First-principles data

| Compound | Functional | Remark | n-type Schottky barrier [eV] | p-type Schottky barrier [eV] |
|---|---|---|---|---|
| hexagonal Zr5Ge3 (10-10)/cubic CdTe (110) interface | r2SCAN+rVV10 with HSE06 band edges | this method failed a lab check: a barrier's change between two metals on one substrate | 0.118 | 1.17 |
| monolayer GaTe on Ag(111) | r2SCAN+rVV10 with HSE06 band edges | this method failed a lab check: a barrier's change between two contacts, against spectra | 0.449 | 1.67 |
| P21/m ZrTe3(001) on Cmcm CaPtO3(010) | r2SCAN+rVV10 with HSE06 band edges | this method failed a lab check: a barrier's change between two metals on one substrate | 2.08 | 1.03 |
| cubic TaIr3 (110)/cubic Dy2O3 (110) interface | r2SCAN+rVV10 with HSE06 band edges | this method failed a lab check: a barrier's change between two metals on one substrate; 4f levels left out | 1.51 | 3.98 |